TiN(111), with a full layer of F in the places of the next N, surface N atom (bonded to 6 Ti; 2.3 Å below the surface's top heavy atom; one of 12 alike) | r2SCAN+rVV10 (remark: an idealized termination) | distance from N to its nearest bonded Ti neighbour: 2.04 Å | maximum bond distance r_max(N–Ti): 2.11 Å
reaction 1/2 IrSi(s) + Ir(C2H4)2Cp(g) → 1/2 Ir3Si(s) + 23/4 C(s) + 13/4 CH4(g) | RPBE//rev-vdW-DF2 (remark: this method missed its lab check, putting depositions too far uphill) | electronic energy of reaction: -4.39 eV | reaction Gibbs energy at 200 °C with all gaseous species at partial pressures of 1 bar: -5.69 eV | reaction Gibbs energy at 300 °C with all gaseous species at partial pressures of 1 bar: -5.94 eV | reaction Gibbs energy at 400 °C with all gaseous species at partial pressures of 1 bar: -6.17 eV
Si(111), with one H on each top Si atom, reaction Si-H* + MoO2Cl2 → Si-MoO2Cl* + HCl (ligand exchange on a hydrogen-ended surface), A = 1.15 nm² per surface cell | transition-state theory on HSE06-D3(BJ)//r2SCAN+rVV10 with a ωB97M-V cluster correction (remark: not checked against measurements) | log10(rate/s⁻¹) per free site from the gas at 1 Torr, 100 °C: -14.5 | log10(rate/s⁻¹) per free site from the gas at 1 Torr, 200 °C: -11.2 | log10(rate/s⁻¹) per free site from the gas at 1 Torr, 300 °C: -9.0 | log10(rate/s⁻¹) per free site from the gas at 1 Torr, 400 °C: -7.4 | log k (base 10, s⁻¹) referenced to the adsorbed state, T = 100 °C: -8.1 | log k (base 10, s⁻¹) referenced to the adsorbed state, T = 200 °C: -3.8
bare Ru(0001), reaction Ru(PhEt)(Et-chd) → Ru(PhEt)* + Et-chd* (Ru(PhEt)(Et-chd) = (1-ethyl-1,4-cyclohexadiene)(ethylbenzene)ruthenium) at a full inhibitor layer of ethanol (bound by EtOH → C2H5O* + ½ H2; 5.7 per nm²), less one molecule per cell,, 1.57 nm² cell | r2SCAN+rVV10 (remark: not checked against measurements; the inhibitors move aside, over an unknown barrier; the top may be a constrained point on the way into the layer) | ΔE_TS (vs. separated reactants): 1.02 eV | inhibitor-induced shift in transition-state energy (inhibited minus uninhibited surface, each at its best site): 3.13 eV
amorphous indium gallium zinc oxide with an atomic ratio of In:Ga:Zn = 2:1:1, O atom (bonded to 2 In and 1 Ga at 1.82 to 2.17 Å) (the lower in coupling of 2 such), quenched structure 5, no defects | r2SCAN meta-GGA (remark: such values missed their lab check; a learned potential made the glass) | ¹⁷O QCC (C_Q): 4.66 MHz | electric field gradient asymmetry parameter: 0.47
surface reaction SiHCl3* → SiHCl2* + Cl* on the Ni-terminated δ-Ni2Si(100) surface (axes b < a < c) | rev-vdW-DF2 (remark: not checked against measurements) | reaction energy with each species adsorbed separately: -0.68 eV
the (20-25) twin boundary in WC-type TaN | r2SCAN meta-GGA (remark: not checked against measurements) | GB energy: 2.211 J/m^2 | interfacial excess volume per unit area: 0.46 Å
ordered Sc0.125Al0.875N (Cm, #8), interstitial Ni atom (Ni_i), alloy with an ordered atomic arrangement | r2SCAN meta-GGA | nearest-neighbour distance d_NN of Ni (neighbour: N), charge +3: 1.89 Å | nearest-neighbour distance d_NN of Ni (neighbour: N), charge +2: 1.98 Å | nearest-neighbour distance d_NN of Ni (neighbour: N), charge +1: 1.86 Å | nearest-neighbour distance d_NN of Ni (neighbour: N), charge 0: 1.88 Å | nearest-neighbour distance d_NN of Ni (neighbour: N), charge -1: 1.94 Å | nearest-neighbour distance d_NN of Ni (neighbour: N), charge -2: 2.00 Å
hydroxylated monoclinic ZrO2(-111) facet bearing 4.5 bridging OH groups per square nanometer, reaction [C5H13O2Si]* + HfCl4 → Cl* + [C5H13O2Si]HfCl3* at a full inhibitor layer of trimethoxy(propyl)silane (bound by Si(nPr)(OMe)3 + H* → SiC5H13O2* + CH4O; 2.3 per nm²), less one molecule per cell,, A = 1.33 nm² per cell | optB88-vdW//r2SCAN+rVV10 (remark: not checked against measurements; other bonds change too) | reaction energy from the separated reactants to the adsorbed products: -0.98 eV
gas-phase fragmentation of the rearranged WOBr4⁺ cation to WOBr3⁺ and atomic bromine | ωB97M-V//ωB97X-D3(BJ) (remark: not checked against measurements) | dissociation energy D_0: 0.43 eV
zinc-blende Si0.5Ge0.5, substitutional Se impurity at the Si site (Se_Si), an ordered alloy, charge 0, atom: Ge with 3 Si at 2.38 Å and 1 Se at 2.58 Å, 2.6 Å from the defect | r2SCAN ΔSCF (remark: such values missed their lab check; one k-point can split like atoms by about 0.3 eV) | Ge 2p core-level shift relative to the perfect crystal: 0.01 eV | initial-state Ge 2p binding-energy shift with respect to the pristine crystal: 0.36 eV | screening contribution to the Ge 2p binding-energy shift with respect to the pristine crystal: -0.35 eV
Ni5Al3 (Cmmm, #65), 0.2 atomic percent excess nickel, in the setting with a shorter than b | RPBE + transition-state theory with r2SCAN vibrations (remark: the same calculation in r2SCAN missed its lab check on diffusion in compounds; a lower path may exist) | E_a of Al net-transport diffusivity (not tracer) at 300 °C, ∥ c: 2.31 eV | base-10 logarithm of the net-transport diffusion coefficient of aluminum along [001], as distinct from its tracer value, in cm²/s at 100 °C: -33.4 | base-10 logarithm of the net-transport diffusion coefficient of aluminum along [001], as distinct from its tracer value, in cm²/s at 300 °C: -22.6 | base-10 logarithm of the net-transport diffusion coefficient of aluminum along [001], as distinct from its tracer value, in cm²/s at 400 °C: -19.5